{"compound": "Fe2O(CO3)2", "space_group": "P321", "method": "r2SCAN+U", "C-site Vzz [×10²¹ V/m²]": 2.71, "asymmetry parameter of the electric field gradient at C": 0.05}
{"compound": "C10H6CdN10O6", "space_group": "#15", "method": "r2SCAN+rVV10", "Cd-site Vzz [×10²¹ V/m²]": 1.50, "asymmetry parameter of the electric field gradient at Cd": 0.10}